transition-state theory on PBE0-D3(BJ) with Lindemann falloff gives the gas-phase reaction AlHF2 → AlF + HF (remark: the same calculation in ωB97M-V missed its lab check on main-group rates) a log10 of the rate constant in s⁻¹ (300 °C, in 100 Pa of N2) of -15.0.
rev-vdW-DF2 + harmonic transition-state theory predicts that H diffusing outward at the Rh(111) surface (θ_H = 1.8 nm⁻², IS: lowest subsurface minimum at depth ≤ 2.15 Å, FS: lowest on-surface minimum, tunneling factor omitted) has a log10 of the rate constant in s⁻¹ (200 °C) of 12.4, a log10 of the rate constant in s⁻¹ (300 °C) of 12.5 and a log10 of the rate constant in s⁻¹ (400 °C) of 12.6.
transition-state theory on r2SCAN+rVV10 predicts that the reaction Si-O + H2S → Si-SH + H-O of one molecule with one Si-O bond in amorphous organosilicate dielectric (SiCOH) averaging 0.67 methyl groups per silicon atom (simulated as Si27C18O45H54) (a single typical 1.63 Å bond between the attacked Si (bound to 3 O, 1 C) and the leaving O (bound to 2 Si, bond angle 148°)) (remark: not checked against measurements; the glass is a bond-switching model; may be several orders of magnitude too high; rough, as the saddle's unstable mode wasn't resolved; no tunnelling or back reaction) has a log10 of the rate constant in s⁻¹ (once the molecule is beside the bond, 25 °C) of -22.6 and a log10 of the rate per bond in s⁻¹ (in equilibrium with the gas at 1 bar, 25 °C) of -30.3.
BEEF-vdW + harmonic transition-state theory on rescaled rev-vdW-DF2 geometries and vibrations gives outward diffusion of N at the ferromagnetic Co(0001) surface (2.1 N atoms/nm², from its most stable site 2.15 to 4.3 Å deep to that up to 2.15 Å deep) a log10 of the rate constant in s⁻¹ (200 °C) of -2.3, a log10 of the rate constant in s⁻¹ (300 °C) of 0.4 and a log10 of the rate constant in s⁻¹ (400 °C) of 2.2.
transition-state theory on r2SCAN-D4//PBE0-D3(BJ) with Lindemann falloff gives the gas-phase reaction Al(CH3CH(CH2)CH3)2Br → AlH(CH3CH(CH2)CH3)Br + CH3C(CH2)CH3 (remark: the same calculation in ωB97M-V missed its lab check on main-group rates; the saddle lies below the separated products) a log10 of the rate constant in s⁻¹ (300 °C, in 100 Pa of N2) of 4.2.
transition-state theory on r2SCAN-D4//PBE0-D3(BJ) with Lindemann falloff gives the gas-phase reaction AlH2(Me-amd) → AlH(CH3NC(CH2)NCH3) + H2 (Me-amd: N,N'-dimethylacetamidinate) (remark: the same calculation in ωB97M-V missed its lab check on main-group rates) a log10 of the rate constant in s⁻¹ (300 °C, in 100 Pa of N2) of -6.5.
transition-state theory on ωB97M-V//PBE0-D3(BJ) with Lindemann falloff predicts that the gas-phase reaction Hf(CH3O)(MeCp)2(CH3) → Hf(cyclo[C(CH2)CHCHCHCH])(MeCp)(CH3) + CH3OH (remark: this method missed its lab check on main-group rates; the saddle lies below the separated products) has a log10 of the rate constant in s⁻¹ (300 °C, in 100 Pa of N2) of -6.3.
r2SCAN+rVV10 + harmonic transition-state theory on rescaled rev-vdW-DF2 geometries and vibrations gives inward diffusion of O at the Al-terminated RuAl(100) surface (1.4 O atoms/nm², from its most stable site on the surface to that up to 2.15 Å deep) (remark: not checked against measurements) a log10 of the rate constant in s⁻¹ (200 °C) of -33.0, a log10 of the rate constant in s⁻¹ (300 °C) of -25.1 and a log10 of the rate constant in s⁻¹ (400 °C) of -19.5.